Calculated properties

PdCu4 in C2/m, (010) surface, 7.3 Å film by MEAM (force field) → E$_{surf}$ 1.49 J m-2
stannite Zn$_2$CuGaSe$_4$ by PET-OMAD-S (machine-learned potential) → E$_{form}$ -0.56 eV per atom
tetragonal ordered LaIn$_{0.5}$Ga$_{0.5}$ in P4/mmm, Zn-on-Ga substitution ($\mathrm{Zn_{Ga}}$), 1 out of 8 by GGA-PBEsol → N(E) within ~0.4 eV of E$_F$ 0.732 states/eV per atom
cubic Hf$_3$Zn$_3$N in Fd$\bar{3}$m, Ga-on-Zn substitution ($\mathrm{Ga_{Zn}}$) (12-fold site), 1 out of 12 by vdW-DF-cx → N(E) within ~0.4 eV of E$_F$ 0.577 states/eV per atom
CoPt2Rh12 in I4/m by r2SCAN meta-GGA → E$_{form}$ -0.01 eV per atom
orthorhombic Y$_4$BSeS$_2$ in Cmmm by HSEsol → polycrystalline P-wave velocity 5.988 km/s, shear sound speed (polycrystalline) 3.619 km/s, elastic-constant Debye temperature T$_D$ 432.6 K
orthorhombic K$_2$TlBr$_3$(001) in Immm, 7.0-Å-thick slab by r2SCAN meta-GGA → valence band maximum below the vacuum level 5.02 eV
tetragonal LaNiGe in P4/nmm by PBEsol+DMFT → theoretical energy band gap 0.00 eV